First-principles data

r²SCAN ΔSCF on r²SCAN+rVV10 geometries predicts that a surface N atom (bonded to 2 H and Si, and to B of the adsorbate; donating 2 H bonds to N; 0.1 Å below the adsorbate-free surface's top heavy atom) beside intact adsorbed BCl3 on β-Si3N4(0001) surface with 6.0 NH2 and 6.0 NH groups per nm² (areal coverage of 0.67 per square nanometer) (remark: its lab check passed, but had no case like this) has a N 1s core-level binding energy (CLBE, from the surface's pre-adsorption vacuum level, aligned to one measured peak) of 403.49 eV, a XPS chemical shift of N 1s from the substrate component of 3.07 eV, an initial-state contribution to the N 1s core-level shift relative to the substrate peak of 2.38 eV and a final-state contribution to the N 1s core-level shift relative to the substrate peak of 0.69 eV.